Simulation summary

Bi₃SbSn₃ (#2), Va_Sn⁰ (site 2 of 3), supercell of 28 atoms; PBEsol; mean radial shift ⟨Δr⟩ of the defect's first neighbours (negative if inward): -0.231 angstrom; maximum atomic displacement in the host lattice: 0.586 angstrom
Sc₃Pt₂Zn₉ intermetallic (#12), Va_Pt⁰, supercell of 28 atoms; r2SCAN; mean radial shift ⟨Δr⟩ of the defect's first neighbours (negative if inward): -0.016 angstrom; maximum atomic displacement in the host lattice: 0.308 angstrom